DFT results

ωB97X-D3(BJ) run on gaseous Zr(SH)4⁺, doublet, cation of: tetrakis(sulfanyl)zirconium finished: shortest Zr-S distance (center to ligand) = 2.363 Å, longest Zr-S distance (center to ligand) = 2.478 Å, smallest S-Zr-S angle = 71 degrees, largest S-Zr-S angle = 121 degrees